compound, symmetry, case, method, remark, result
CaLa4N4, I4/m, -, LDA, doubtful: it includes the strain energy of another functional's geometry, ΔEf -1.4 eV/atom
AgCeSi₂ (001), Cmcm, 4.1 Å film, BEEF-vdW, doubtful, electron work function 4.0 eV
ordered Hf₀.₈₇₅Zr₀.₁₂₅N, P-1, "oxygen on the nitrogen site (site 3 of 4), 1 in 16", PBEsol, -, electronic DOS in a window of about ±0.4 eV centered on the Fermi energy 0.306 states/eV per atom
BiZr, P2₁3, "neutral bismuth vacancy, 32-atom cell, Zr-rich", SevenNet-l3i5 (machine-learned potential), -, E_form 1.1 eV
In₄AgAu (101), P4/mmm, 15.1 Å film, PBEsol, -, computed band gap 0.0 eV
Ni₂PtFe₃, Pmma, -, PBEsol, -, electronic DOS in a window of about ±0.4 eV centered on the Fermi energy 0.809 states/eV per atom; near-EF spin polarization -29.54 %; largest local magnetic moment (spin contribution) 2.756 μB
K2Sn2S5, C2/c, "neutral S vacancy (site 2 of 3), 36-atom cell, from the pure elements", PBEsol, -, E_form 1.2 eV
Zn₃Be₂SSe₄ (100), I-4m2, 5.7 Å film, HISS, -, computed direct band gap 3.531 eV
Pt₃TiSi₆ (11-20), P3m1, 7.6 Å film, r²SCAN, -, average nearest-neighbor distance 2.403 angstrom; slab thickness between the outermost nuclei 6.659 angstrom; minimum atomic pair distance r_min 2.342 angstrom
AlTi₄GeN₂ (11-20), P-6m2, 7.4 Å film, HISS, -, computed band gap 0.0 eV
sodium ferrite (NaFeO₂), Pc, "fluorine on the oxygen site (site 2 of 2), 1 in 16", r2SCAN+rVV10, doubtful, computed largest eigenvalue gap in the neighborhood of the Fermi level 1.011 eV
Ti₂HfC (100), Cmmm, 4.6 Å film, mBEEF, -, electronic DOS in a window of about ±0.2 eV centered on the Fermi energy 1.173 states/eV per atom